Simulation summary

At the HSE06+D3 level, alpha-WCl6 (external pressure of 8 GPa) shows a computed band-gap energy of 2.08 eV. At the r2SCAN level, CsRb2YI6 (R3, rhombohedral) (remark: doubtful) shows a conduction-band effective mass of 3.29 m_0. According to BEEF-vdW, Ga2AlSb3 (F222, orthorhombic) has a computed band-gap energy of 0.00 eV. According to optB88-vdW, Cd3Hg3Se2S4 (Cm, monoclinic) (remark: doubtful: it includes the strain energy of another functional's geometry) has a formation enthalpy of -0.40 eV per atom. According to optB88-vdW, InGa2P2As (I-4m2, tetragonal) has a hole conductivity effective mass (directional harmonic mean) of 0.086 m_0. At the r2SCAN level, Zr2CoNi (P21/m, monoclinic) (external pressure of 12 GPa) shows an a-axis lattice constant of 5.099 Å, a b-axis length of 3.969 Å, a c lattice constant of 6.287 Å, a density of 8.222 g/cm^3, a mean nearest-neighbour distance of 2.573 Å and a shortest Zr–neighbor distance in the first coordination shell of 2.560 Å. At the HSE06 level, Al3InS6 (Cm, monoclinic) shows a computed Eg^dir of 3.456 eV. According to PBEsol, Sc2Tl2SSe3 (P3m1, trigonal) has a V/N of 24.2 Å3/atom. At the SevenNet-l3i5 (machine-learned potential) level, ZrCuGe (P4/nmm) shows a V/N of 16.6 Å3/atom. According to HSE06, BaLaZn2Si2 (P-3m1, trigonal) (biaxially strained by +1% in the (0001) plane) (remark: without LO-TO splitting) has a maximum zone-center phonon frequency (no LO-TO splitting) of 289 cm-1. At the PBEsol level, TlKHgTe (F-43m, cubic) shows a V/N of 31.8 Å3/atom. At the SevenNet-0 (machine-learned potential) level, Hf2CN4 (P-3m1, trigonal) shows a V/N of 12.3 Å3/atom.